According to AM05, a BiY2Te(11-20) slab in R-3m, no. 166 (6.6 Å slab) (remark: doubtful: it includes the strain energy of another functional's geometry) has a surface energy per unit area of 0.93 J m⁻².
According to rigid-ion Morse (force field), a (001)-oriented surface of lakargiite (calcium zirconium trioxide) (5.6 Å slab) has a surface energy per unit area of 1.90 J m⁻².
According to SevenNet-0 (machine-learned potential), a GdRbTe4(100) slab in P4/nbm, no. 125 (10.1 Å slab) has a surface energy per unit area of 0.30 J m⁻².
At the r²SCAN+D3(BJ)+SOC level, an InGeTe3(010) slab in P2_1/m, no. 11 (6.4 Å slab) (remark: doubtful: it includes the strain energy of another functional's geometry) shows a surface energy per unit area of 0.42 J m⁻².
According to EAM (force field), the (100) surface of PdAg8 in I4/mmm (8.6 Å film) has a surface energy per unit area of 1.10 J m⁻².
At the DFT-PBEsol level, the (11-20) surface of SnGe8C in R3m (3.9 Å film) shows a surface energy per unit area of 0.59 J m⁻².
According to DFT-PBEsol, the (100) surface of InBi in P4/nmm (4.9 Å film) has a surface energy per unit area of 0.40 J m⁻².
According to HISS+SOC, the (11-20) surface of SrPdSb in P-6m2 (4.5 Å film) (remark: doubtful: it includes the strain energy of another functional's geometry) has a surface energy per unit area of 0.84 J m⁻².
At the PET-MAD-S 1.6 (machine-learned potential) level, the (100) surface of HfTi2Ga2 in P4/mbm (7.2 Å film) shows a surface energy per unit area of 2.24 J m⁻².
According to PET-OMat-S (machine-learned potential), a NbZr3N4(11-20) slab in R-3m, no. 166 (4.8 Å slab) has a surface energy per unit area of 2.32 J m⁻².
At the HSE03 level, the (110) surface of RbBaHgBi in F-43m (11.9 Å film) (remark: doubtful: it includes the strain energy of another functional's geometry) shows a surface energy per unit area of 0.27 J m⁻².
According to DFT-PBEsol, a (11-20)-oriented surface of chromium(III) nitride (CrN) in P6_3/mmc, no. 194 (5.3 Å slab) has a surface energy per unit area of 2.78 J m⁻².
According to Stillinger-Weber (force field), the (010) surface of Cd2SeTe in Pmn21 (8.9 Å film) has a surface energy per unit area of 0.62 J m⁻².
According to r²SCAN+SOC, a RhKCs2Cl6(110) slab in Fm-3m, no. 225 (14.9 Å slab) (remark: doubtful: it includes the strain energy of another functional's geometry) has a surface energy per unit area of 0.23 J m⁻².
According to DFT-PBEsol, a Ni5Rh4(100) slab in I4/mmm, no. 139 (11.6 Å slab) has a surface energy per unit area of 2.81 J m⁻².
According to DFT-PBEsol, a PtLa(100) slab in Cmcm, no. 63 (7.9 Å slab) has a surface energy per unit area of 1.19 J m⁻².
According to DFT-PBEsol, a ZrCuTlSe3(110) slab in Cmcm, no. 63 (3.7 Å slab) has a surface energy per unit area of 0.77 J m⁻².
At the DFT-PBEsol level, a zeta-V4C3(11-20) slab (7.2 Å slab) shows a surface energy per unit area of 3.59 J m⁻².
According to DFT-r2SCAN, a Cu7Nb6(10-11) slab in R-3m, no. 166 (8.4 Å slab) has a surface energy per unit area of 2.29 J m⁻².
At the MACE-MPA-0 (machine-learned potential) level, the (110) surface of Co4PdAl5 in P4/mmm (6.0 Å film) shows a surface energy per unit area of 1.84 J m⁻².
At the DFT-HSE06 level, the (111) surface of Ni2As in Fm-3m (9.3 Å film) (remark: doubtful: it includes the strain energy of another functional's geometry) shows a surface energy per unit area of 0.84 J m⁻².
At the DFT-r2SCAN level, a MnScGe(001) slab in P4/nmm, no. 129 (13.4 Å slab) (remark: doubtful: it includes the strain energy of another functional's geometry) shows a surface energy per unit area of 1.04 J m⁻².
At the LDA (VWN) level, an Al6CoRh2Ru3(001) slab in Immm, no. 71 (18.8 Å slab) (remark: doubtful: it includes the strain energy of another functional's geometry) shows a surface energy per unit area of 2.59 J m⁻².
At the SevenNet-l3i5 (machine-learned potential) level, a ZnMgSi2O6(001) slab in C2/c, no. 15 (9.9 Å slab) shows a surface energy per unit area of 1.14 J m⁻².